formula & case & theory & remark & nuclear quadrupole coupling constant C_Q of ¹⁷O [MHz] \\
\hline
reduced-density amorphous InGaZnO$_{4}$ (ρ = 4.75 g cm⁻³) & O atom (bonded to 2 In and 2 Ga at 1.86 to 2.19 Å), quenched structure 5, no defects & LAK on r2SCAN geometries & such values missed their lab check; a learned potential made the glass; the sign means little, as η is near 1 & -2.12 \\